We ran DFT (PBEsol) on Ca-doped polar orthorhombic ZrO$_2$ (Pca2₁) with Ca on 3.12% of cation sites and charge-compensating vacancies on 1.56% of O sites ((111) film, +2% biaxial strain, Zr$_{31}$CaO$_{63}$ SQS cell, single domain, axis 1 = long axis, axis 3 ∥ P (fluorite reference)) (remark: not checked against measurements) and found that its d$_{33}$,f along the film normal is 1.06 pm/V.
When polar orthorhombic (Pca21) ZrO$_2$ with Al on 6.25% of the cation sites and W on 3.12% of the cation sites (zero stress, single Zr$_{29}$Al$_2$WO$_{64}$ SQS, single domain, axis 1 ∥ long axis, axis 3 ∥ P (fluorite reference)) is calculated with DFT-LDA (remark: not checked against measurements), the clamped-film piezoelectric coefficient d33,f along c is -5.57 pm/V.
We ran DFT (PBEsol) on AlN (wurtzite), Zn content 8.33% and Ti content 8.33% of cation sites ((0001)-oriented film at 0% biaxial strain, single Al$_{40}$Zn$_4$Ti$_4$N$_{48}$ special quasirandom structure, monodomain) (remark: the same calculation in r2SCAN+rVV10 missed its lab check) and found that its d$_{33}$,f along the film normal is 6.02 pm/V.
We ran r2SCAN meta-GGA on ZrO$_2$ in the polar orthorhombic phase (space group Pca2_1, No. 29) with uncompensated V_O on 1.56% of O sites ((111) layer strained 0% along both in-plane axes, Zr$_{32}$O$_{63}$ cell, single ferroelectric domain, long axis labeled 1, polarized along axis 3 relative to the fluorite structure) (remark: not checked against measurements) and found that its d$_{33}$,f along the film normal is -2.33 pm/V.